compound & method & remark & valence-band edge of the film above that of the substrate [eV] & conduction-band edge of the film above that of the substrate [eV] \\
\hline
InAs (110) (F-43m)/ZnTe (110) (F-43m) stack & r²SCAN+rVV10 with HSE06 band edges & - & 0.150 & -1.59 \\
GdAlO3 (001) (Pnma)/SiO2 (10-10) (P3221) stack & r²SCAN+rVV10 with HSE06 band edges & 4f levels left out & 1.51 & 0.484 \\
Li3P (0001) (P63/mmc)/LaP (100) (Fm-3m) stack & r²SCAN+rVV10 with HSE06 band edges & - & -0.118 & 1.09 \\
ZrO2 (111) (Fm-3m)/K3Bi (10-10) (P63/mmc) stack, lattice match 2 & r²SCAN+rVV10 with HSE06 band edges & - & -4.64 & 0.187 \\
In2Ge2O7 (110) (C2/m)/NaErS2 (0001) (R-3m) stack & r²SCAN+rVV10 with HSE06 band edges & 4f levels left out & -3.30 & -2.56 \\
CeO2 (110) (Fm-3m)/K2Pt (110) (Fm-3m) stack & r²SCAN+rVV10 with HSE06 band edges & - & -1.66 & -0.00410 \\
Fm-3m PbTe(110) on F-43m GaAs(110) & r²SCAN+rVV10 with HSE06 band edges & - & -0.213 & -1.13 \\
CaF2 (110) (Fm-3m)/CsBr (110) (Pm-3m) stack & r²SCAN+rVV10 with HSE06 band edges & - & -2.52 & 1.41 \\
MgS (100) (Fm-3m)/CsHgF3 (100) (Pm-3m) stack & r²SCAN+rVV10 with HSE06 band edges & - & 1.40 & 2.90 \\
NaInSe2 (01-12) (R-3m)/GaS (0001) (P63/mmc) stack & r²SCAN+rVV10 with HSE06 band edges & - & -0.212 & -0.708 \\
TlI (001) (Cmcm)/InVO4 (010) (Cmcm) stack, lattice match 2 & r²SCAN+rVV10 with HSE06 band edges & - & 2.83 & 0.435 \\
SrAgP (0001) (P63/mmc)/Si (111) (Fd-3m) stack, lattice match 2 & r²SCAN+rVV10 with HSE06 band edges & - & 0.308 & 0.135 \\
BaHBr (001) (P4/nmm)/Te2SO7 (010) (Pmn21) stack & r²SCAN+rVV10 with HSE06 band edges & - & 3.33 & 2.58 \\
Pnma YF3(010) on F-43m ZrCoBi(110) & r²SCAN+rVV10 with HSE06 band edges & - & -6.79 & 2.23 \\
Ca4P2O (001) (I4/mmm)/Si (111) (Fd-3m) stack & r²SCAN+rVV10 with HSE06 band edges & - & -1.29 & -0.373 \\
MgGeP2 (101) (I-42d)/MgGeO3 (110) (C2/c) stack & r²SCAN+rVV10 with HSE06 band edges & - & 3.67 & 1.17 \\
YF3 (101) (Pnma)/BaTiF6 (10-10) (R-3m) stack & r²SCAN+rVV10 with HSE06 band edges & - & 0.119 & 3.80 \\
Li3N (11-20) (P6/mmm)/RuSb2 (010) (Pnnm) stack & r²SCAN+rVV10 with HSE06 band edges & - & -0.459 & 1.03 \\
LaCuO2 (01-12) (R-3m)/CoAsS (010) (Pca21) stack & r²SCAN+rVV10 with HSE06 band edges & - & -0.403 & 1.63 \\
WS2 (0001) (P63/mmc)/CuInS2 (101) (I-42d) stack & r²SCAN+rVV10 with HSE06 band edges & - & 0.528 & 0.844 \\
Pmn21 Te2SO7(010) on P4mm BaTiO3(100) & r²SCAN+rVV10 with HSE06 band edges & - & -2.64 & -1.10 \\
ScNiSb (110) (F-43m)/TiO2 (110) (P42/mnm) stack & r²SCAN+rVV10 with HSE06 band edges & - & 3.16 & 0.142 \\
K3AuO (110) (Pm-3m)/AlGaN2 (100) (Pmc21) [wurtzite (11-20)] stack, lattice match 2 & r²SCAN+rVV10 with HSE06 band edges & - & 0.611 & -2.37 \\
CaSnO3 (001) (Pnma)/MgAl2O4 (110) (Fd-3m) stack & r²SCAN+rVV10 with HSE06 band edges & - & 0.258 & -2.80 \\